Computed values

r2SCAN predicts that VSi in Amm2, #38 (-0.5% uniaxial strain along [001]) has a density of states within about 0.2 eV of the Fermi energy of 0.507 states/eV per atom and a Fermi-surface average of vF of 4.688 10⁵ m/s. PBEsol gives SnAgAu2 in P-6m2, #187 a density of states within about 0.2 eV of the Fermi energy of 0.509 states/eV per atom, a Fermi-surface average of vF of 7.573 10⁵ m/s, an elastic stiffness coefficient c11 of 88.25 GPa, an elastic stiffness coefficient c12 of 102.3 GPa, an elastic stiffness coefficient c13 of 89.06 GPa and an elastic stiffness coefficient c33 of 146.9 GPa. r2SCAN predicts that CSi3 in P-4m2 has a density of states within about 0.2 eV of the Fermi energy of 0.106 states/eV per atom. PBE predicts that rhombohedral Sb in R-3m (-2% biaxial strain in the (0001) plane) (remark: doubtful) has a density of states within about 0.2 eV of the Fermi energy of 0.121 states/eV per atom. PBE predicts that Ti2Co in Fm-3m, #225 has a density of states within about 0.2 eV of the Fermi energy of 0.984 states/eV per atom, a Fermi-surface average of vF of 2.979 10⁵ m/s, a shear modulus (VRH average) of 14.49 GPa, a Young's modulus E in the Hill approximation of 41.92 GPa, an elastic stiffness coefficient c11 of 216.0 GPa and an elastic stiffness coefficient c12 of 88.88 GPa. PBEsol predicts that Au4C3 in R-3m, #166 (at 5 GPa) has a density of states within about 0.2 eV of the Fermi energy of 0.423 states/eV per atom. optB88-vdW predicts that Ta2W2Ti in Cm, #8 (-3.6% uniaxial strain along [001], other dimensions held) has a density of states within about 0.2 eV of the Fermi energy of 1.091 states/eV per atom. LDA predicts that Pt3S2Se4 in Cm (-1% uniaxial strain along [001]) has a density of states within about 0.2 eV of the Fermi energy of 0.199 states/eV per atom, a total energy per atom referenced to zero strain of 0.571 meV/atom and a uniaxial normal stress (compression negative) of -0.849 GPa. r2SCAN gives AlCuAg in P3m1, #156 (at 6 GPa) a density of states within about 0.2 eV of the Fermi energy of 0.284 states/eV per atom and a Fermi-surface average of vF of 9.494 10⁵ m/s. LAK predicts that NbTiSi2 in R-3m, #166 has a density of states within about 0.2 eV of the Fermi energy of 0.572 states/eV per atom and a Fermi-surface average of vF of 3.981 10⁵ m/s. r2SCAN gives a 2D slab of ReWS4 a density of states within about 0.2 eV of the Fermi energy of 0.507 states/eV per atom. PBE gives triiron silicide (Fe3Si) in Pm-3m, #221 a density of states within about 0.2 eV of the Fermi energy of 0.745 states/eV per atom, a Fermi-surface average of vF of 2.349 10⁵ m/s, a spin polarization near the Fermi level of -63.57 % and a largest local magnetic moment (spin contribution) of 2.125 μB. In the lab, Fe3Si (DO3, Fm-3m) shows an ordered moment of 2.2 μB (for Fe, B site). PBE gives ZnCd2MnO4 in P3m1, #156 (on the lattice of MgCd2ZnO4) a density of states within about 0.2 eV of the Fermi energy of 0.086 states/eV per atom, a spin polarization near the Fermi level of 57.14 % and a largest local magnetic moment (spin contribution) of 4.609 μB. PBE predicts that HgSrBaAs2 in P3m1, #156 (+4.5% uniaxial strain along [1-100]) (remark: doubtful) has a density of states within about 0.2 eV of the Fermi energy of 0.122 states/eV per atom. TPSS gives FeCo3 in Pm-3m, #221 a density of states within about 0.2 eV of the Fermi energy of 0.866 states/eV per atom, a Fermi-surface average of vF of 3.539 10⁵ m/s, a spin polarization near the Fermi level of -63.66 % and a largest local magnetic moment (spin contribution) of 2.594 μB. AM05 gives CoHfGe2Si2 in R3m, #160 (-3% biaxial strain in the (11-20) plane, other dimensions held) a density of states within about 0.2 eV of the Fermi energy of 0.252 states/eV per atom, a total energy per atom referenced to zero strain of 32.55 meV/atom and an average in-plane normal stress (+ tensile, − compressive) of -11.78 GPa. r2SCAN gives NbHf2O6 in P-3m1, #164 a density of states within about 0.2 eV of the Fermi energy of 0.683 states/eV per atom. revPBE predicts that fluorite-type nickel disilicide (+0.75% shear strain between [001] and [110]) has a density of states within about 0.2 eV of the Fermi energy of 0.305 states/eV per atom and a Fermi-surface average of vF of 6.869 10⁵ m/s. r2SCAN+rVV10 predicts that tantalum (Ta) in Im-3m, #229 has a density of states within about 0.2 eV of the Fermi energy of 1.246 states/eV per atom and a Fermi-surface average of vF of 6.221 10⁵ m/s. revTPSS gives ordered TiGa0.25Al0.75 in Cmmm, #65 a density of states within about 0.2 eV of the Fermi energy of 0.840 states/eV per atom. PBEsol+D3(BJ) predicts that ordered Ga0.5Al0.5Bi in P3m1, #156 (+2% biaxial strain in the (0001) plane) (remark: doubtful) has a density of states within about 0.2 eV of the Fermi energy of 0.050 states/eV per atom. PBE gives V6GeAl in Pm-3, #200 a density of states within about 0.2 eV of the Fermi energy of 1.591 states/eV per atom, a spin polarization near the Fermi level of -8.75 % and a largest local magnetic moment (spin contribution) of 0.215 μB. TPSS gives Mn2PCl in P3m1, #156 (spins alternating (0001) planes) a density of states within about 0.2 eV of the Fermi energy of 0.553 states/eV per atom, a Fermi-surface average of vF of 1.909 10⁵ m/s, a spin polarization near the Fermi level of -1.86 % and a largest local magnetic moment (spin contribution) of 3.521 μB. r2SCAN+D3(BJ) gives yttrium monochloride (YCl) in Pm-3m, #221 a density of states within about 0.2 eV of the Fermi energy of 0.324 states/eV per atom, a Fermi-surface average of vF of 8.975 10⁵ m/s and a structural energy difference relative to the R-3m form of 511.1 meV/atom. PBE+D3(BJ) gives ReSTe in P-6m2, #187 a density of states within about 0.2 eV of the Fermi energy of 0.878 states/eV per atom. optB88-vdW predicts that ScLa in P4/mmm, #123 has a density of states within about 0.2 eV of the Fermi energy of 1.155 states/eV per atom and a Fermi-surface average of vF of 3.784 10⁵ m/s. vdW-DF-C09 gives PbSi2CGe2 in P3m1, #156 (-0.8% biaxial strain in the (0001) plane) a density of states within about 0.2 eV of the Fermi energy of 0.265 states/eV per atom. LDA predicts that OsTiAs in P31m, #157 (remark: doubtful: the cell's symmetry or starting geometry may have kept it from a lower structure) has a density of states within about 0.2 eV of the Fermi energy of 0.737 states/eV per atom. LDA gives BaAs2 in P6/mmm, #191 a density of states within about 0.2 eV of the Fermi energy of 0.455 states/eV per atom and a Fermi-surface average of vF of 4.647 10⁵ m/s. PBEsol gives Fe2Li2PAs in P4mm, #99 (-1.5% uniaxial strain along [001]) a density of states within about 0.2 eV of the Fermi energy of 0.564 states/eV per atom. WC+SOC gives L12 Cu3Pd (-2% biaxial strain in the (001) plane) a density of states within about 0.2 eV of the Fermi energy of 0.367 states/eV per atom. LDA predicts that Ni3Pd3GeSi2 in P-6, #174 (at 12 GPa) has a density of states within about 0.2 eV of the Fermi energy of 0.231 states/eV per atom.